Simulation summary

compound & system & functional & remark & pKa at 25 °C & standard Gibbs energy of reaction at 25 °C [kJ/mol] \\
\hline
acid dissociation [Cd(NO$_3$)(H$_2$O)$_5$]⁺ ⇌ [Cd(NO$_3$)(OH)(H$_2$O)$_4$] + H⁺ in water & ligand, in any protonation state: nitrate & ωB97M-V/SMD//B3LYP-D4 with 12 explicit outer waters & this method missed its lab check; the method's mean absolute error on like measurements is 1.6 log units; a species may have a lower form & 10.5 & 59.8 \\